DFT results

- ordered Na0.5Li0.5Cl (Fd-3m): DFT-PBE heat of formation -1.83 eV per atom
- Sr3Fe2Si3O12 (Ia-3d): DFT-r2SCAN heat of formation -2.81 eV per atom
- CoPd2F6 (P42/mnm): r2SCAN+U heat of formation -1.73 eV per atom
- Li5Cr3O8 (P1): r2SCAN+U heat of formation -2.27 eV per atom